Calculated properties

- hydroxylated monoclinic ZrO2(-111) surface (4.5 bridging OH/nm²), Mo atom (bonded to O and 4 Cl, and to 2 O of the surface) of intact adsorbed MoOCl4, adsorption density 0.75 nm⁻²: HSE06 ΔSCF on r²SCAN+rVV10 geometries (remark: not checked against measurements; a bond of the surface opens; less sure, as electrons probably drifted into a level that the hole pulls down; less sure for a transition metal in a compound) Mo 3d5/2 binding energy shift vs. gaseous MoOCl4 (reference Mo bonded to O and 4 Cl) -2.48 eV
- pristine Al(110) after an uptake of 1.1 Br atoms nm⁻², recoil ejection of Br from the surface, momentum imparted along the outward normal to the topmost atom, Br, held to the surface by 1 Br-Al bond, 0.90 nm² surface cell at 0 K: r²SCAN molecular dynamics (remark: this method missed its lab check on differences between elements' cohesive energies; from the kinematics of one elastic head-on hit from behind, so not a sputtering threshold) incident He ion energy Ei at which T_max reaches the recoil threshold 17.8 eV, incident Ne ion energy Ei at which T_max reaches the recoil threshold 5.03 eV, incident Ar ion energy Ei at which T_max reaches the recoil threshold 3.64 eV, incident Kr ion energy Ei at which T_max reaches the recoil threshold 3.24 eV, incident Xe ion energy Ei at which T_max reaches the recoil threshold 3.44 eV, minimum electron kinetic energy needed to reach the recoil threshold 107 keV
- HfZrO4 [Pc], N on O's site next to N on O's site, an ordered alloy, in its lowest form at each charge: HSE (remark: the supercell may bias an open shell's anisotropy; not checked against measurements) ΔE_form at ε_vol = -1.5% (hydrostatic), q = +3, EF at VBM 240 meV, ΔE_form at ε_vol = +1.5% (hydrostatic), q = +3, EF at VBM -261 meV, change in defect formation energy at -2% biaxial strain in the (001) plane for charge state +3, with the Fermi level at the VBM 468 meV, change in defect formation energy at +2% biaxial strain in the (001) plane for charge state +3, with the Fermi level at the VBM -606 meV, formation energy relative to the unstrained crystal at -1% strain under [100] uniaxial stress, charge +3, Fermi energy at the valence band edge 143 meV, formation energy relative to the unstrained crystal at +1% strain under [100] uniaxial stress, charge +3, Fermi energy at the valence band edge -146 meV
- hydrogen interstitial (H_i) in the vicinity of the bixbyite In2O3(001)–amorphous Al2O3 interface, 1.3 Å into the bixbyite In2O3 from interface 2, bonded to 1 O at charge +1, bonded to 1 In at charge -1, Fermi level at the VBM of bixbyite In2O3, against H2 molecules: r²SCAN (remark: one site in one model; not checked against measurements) defect formation energy in charge state +1 -2.16 eV
- hydroxylated monoclinic HfO2(-111), with 2.3 terminal OH and 2.3 bridging OH per nm², after adding 3.1 HF per nm², one impact of a neutral 25 eV Ar atom, normal incidence, aimed 0.1 Å from the highest Hf atom, on a line passing 0.69 Å from an F 0.3 Å above the top and 0.10 Å from an Hf 1.6 Å below the top, slab at 0 K, depths below the host's highest atom, negative above it: r²SCAN molecular dynamics (remark: one trajectory, not a mean) depth coordinate of the projectile at time 1.2 fs -3.51 Å, depth coordinate of the projectile at time 7.1 fs -2.86 Å, depth coordinate of the projectile at time 13 fs -2.22 Å, depth coordinate of the projectile at time 20.4 fs -1.51 Å, depth coordinate of the projectile at time 29.8 fs -0.93 Å, depth coordinate of the projectile at time 42 fs -0.39 Å
- homogeneous gas-phase step Ir(Me-amd)(CO)2 + H ⟶ Ir(CH3NC(CH3)NCH2)(CO)2 + H2, with Me-amd = N,N'-dimethylacetamidinate, Me-amd: N,N'-dimethylacetamidinate: ωB97M-V//ωB97X-D3(BJ) (remark: this method missed its lab check on activation energies) 298 K activation enthalpy for the doublet channel measured from the separated-reactant asymptote 13.4 kJ/mol
- a shorted capacitor of tetragonal (P4mm) BaTiO3 (001) on SrO-ended SrRuO3(001) and under Ir(001), 17 cation planes thick, ending in TiO2, cubic perovskite SrRuO3 and fcc Ir strained to fit the film, abrupt single-domain model, polarized away from the top interface, reached by spontaneous reversal from the opposite polarity: LDA on r²SCAN+rVV10 geometries (remark: not checked against measurements; sensitive to spin; a band edge is near the Fermi level in r2SCAN+rVV10, so carriers may spill into the film) through-thickness electric field in the film (positive along P, negative against it) -0.9 MV/cm
- NiAl [Pm-3m], randomly placed W atoms on Al sites, 11.8 per 100 lattice sites, or 24% of the Al sites, atoms at rest, averaged over directions: LDA + Kubo-Greenwood on PBEsol geometries electrical resistivity in the T → 0 limit 127 μΩ cm, residual electrical resistivity normalized by defect concentration 11 μΩ cm per % of sites